Computed values

When GaAl5As3P3 in Pmm2 is calculated with LDA, the conduction-band effective mass is 0.33 m_e. We ran PBE+D3(BJ) on TaMo2ReS4Te4 in Pm, no. 6 and found that its D(E) averaged from about 0.4 eV below to about 0.4 eV above E_F is 0.321 states/eV per atom and its ΔH_mix relative to Mo3ReS4Te4 (Pm) and Ta3ReS4Te4 (Pm) is -19.96 meV atom⁻¹. When HfSiO4(100) surface in Pmn2_1, no. 31 (8.9 Å thick film) is calculated with HSE06@PBE, the ionization energy is 7.0 eV. We ran vdW-DF-cx on the neutral point defect Sn_Ge (site 1 of 2) in SnGeSiN4 in Pm, no. 6 (28-atom supercell, referenced to the pure elements) (remark: doubtful: it includes the strain energy of another functional's geometry) and found that its E_form is 1.6 eV.